Within HSE06, V_Ga in zinc blende GaP (charge -2, spin 1/2, about C3v symmetry, nucleus: Ga with 4 P at 2.32 to 2.39 Å, 4.48 Å from the atom with the most spin, mean of 6 alike) (remark: the isotropic part lacks core polarization) is found to have a gallium-69 hyperfine parameter along the principal axis of weakest coupling of -8.00 MHz, a middle principal value of A(⁶⁹Ga) by magnitude of -8.47 MHz and a ⁶⁹Ga principal hyperfine coupling constant (largest in magnitude) of -9.01 MHz.
Within HSE06 (partly with r2SCAN force constants) + T-matrix and Boltzmann transport, Te_Sb in GaSb-I (N_defect = 1e20 cm^-3, charge state +1, free-carrier scattering omitted) (remark: the same calculation in r2SCAN missed its lab check on dopants that give free carriers; the defect's scattering is probably a little low) is found to have a relative reduction in κ_ph (300 K) of 11 % and an increase in thermal resistivity at 300 K of 3.1 m K/kW.
the aqueous conversion of [Ge(HO2)(OH)3(H2O)] (trigonal bipyramidal, singlet, ligand bound by 1 O, protonated at O) to [Ge(HO2)(OH)3] (tetrahedral, singlet, ligand bound by 1 O, protonated at O) (balanced by liquid water; ligand, in any protonation state: peroxide) was studied in ωB97M-V/SMD//B3LYP-D4 with 12 explicit outer waters and a learned potential's vibrations (remark: not checked against measurements; unsure by about 10 kJ/mol), where its Gibbs energy change under standard-state conditions at 25 °C equals 20.0 kJ/mol.
a layer of atomically adsorbed phosphorus on the (010) face of NiSi terminated by Ni and Si (indexed with b < a < c) (lateral cell area: 1.16 nm²) was studied in RPBE//rev-vdW-DF2 (remark: not checked against measurements; at best metastable in rev-vdW-DF2), where its mean energy of formation per adsorbate from PH₃(g) and H₂(g) at 15.6 per nm² equals -0.13 eV.